Calculated properties

According to GW (G0W0 from r2SCAN), RbBO2 (R-3c) has a theoretical minimum direct energy gap of 7.31 eV, a quasiparticle renormalization factor Z at the VBM of 0.80, a QP renormalization factor Z<sub>CBM</sub> of 0.88, a theoretical SOC-corrected band gap of 7.31 eV and a theoretical smallest direct gap including spin–orbit coupling (SOC) of 7.31 eV. At the r2SCAN+U level, RaCo<sub>2</sub>(PO<sub>4</sub>)<sub>2</sub>·H<sub>2</sub>O (C2) shows an EFG V<sub>zz</sub> (H) of 3.88 ×10²¹ V/m², an asymmetry parameter η of the H EFG tensor of 0.07, a H quadrupolar coupling constant C<sub>Q</sub> (absolute value) of 0.268 MHz, a highest NQR transition frequency for H of 0.206 MHz, an EFG V<sub>zz</sub> (P) of 1.38 ×10²¹ V/m² and an asymmetry parameter η of the P EFG tensor of 0.85. At the DFT-r2SCAN level, Hf<sub>3</sub>Pd<sub>2</sub>N (Cmmm) shows a L* (CIELAB colour) of 78, a CIELAB a* of 1, a b* of 3 and a CIELAB chroma C* of 3. At the DFT-r2SCAN level, Ba<sub>2</sub>LaInO<sub>5</sub> (Cmc2<sub>1</sub>) shows a formation energy relative to the convex hull of 53 meV atom⁻¹, an E<sub>coh</sub> per atom of 5.50 eV per atom and a mass per unit volume of 6.39 g cm⁻³. At the DFT-r2SCAN level, Sr<sub>2</sub>MgIn<sub>3</sub>Al<sub>4</sub> (P-4m2) shows a volume of 25.1 A^3/atom. According to DFT-r2SCAN, Th2CuSi3 (P-6m2) has an E<sub>f</sub> of -0.72 eV per atom. According to DFT-r2SCAN, CsKMoO<sub>4</sub> (P2<sub>1</sub>/m) has an electron DOS effective mass of 3.6 m_e, an effective density of states in the conduction band at room temperature of 1.7e+20 cm⁻³, an energy of the next conduction band above the lowest one of 0.02 eV, a hole eff. mass of 23 m_e, a valence-band density-of-states effective mass of 20 m_e and a 300 K effective density of valence-band states N<sub>V</sub> of 2.2e+21 cm⁻³. At the r2SCAN+rVV10 level, K<sub>2</sub>PaU<sub>2</sub>Se<sub>6</sub> (C2/m) shows a per-atom electron population of the occupied K(3p) states of 6.0, an occupied K 3p band centre relative to the VBM of -14.81 eV, a per-atom electron population of the occupied Pa(6d) states of 2.4, a per-atom electron population of the occupied Pa(5f) states of 1.8, an occupied Pa 5f band centre relative to the VBM of -0.95 eV and a per-atom electron population of the occupied U(6d) states of 2.0. At the DFT-r2SCAN level, Y4Rh2CuGa (P4/mmm) shows a partial DOS of Y 4d states at E<sub>F</sub> per eV and Y atom of 0.57, a partial DOS of Rh 4d states at E<sub>F</sub> per eV and Rh atom of 0.45, a partial DOS of Cu 3d states at E<sub>F</sub> per eV and Cu atom of 0.10, a partial DOS of Ga 4s states at E<sub>F</sub> per eV and Ga atom of 0.045 and a partial DOS of Ga 4p states at E<sub>F</sub> per eV and Ga atom of 0.58. At the DFT-r2SCAN level, Th<sub>2</sub>AuSi<sub>3</sub> (P-6m2) shows an electronic density of states N(E<sub>F</sub>) with SO coupling of 0.36 per eV per atom. According to r2SCAN shifted to the HSE06 gap, Zn4B2O7 (C2) has a refractive index n<sub>b</sub> at 589 nm of 1.67, a refractive index at 589 nm in a direction 15° from the a axis of 1.68 and a RI at 589 nm (42° from the c axis) of 1.71. At the DFT-r2SCAN level, Na<sub>2</sub>Rh<sub>2</sub>GeO<sub>6</sub> (C2/m) shows a shortest Ge–O distance of 1.91 angstrom, a shortest Rh–O distance of 2.04 angstrom and a shortest Na–O distance of 2.38 angstrom.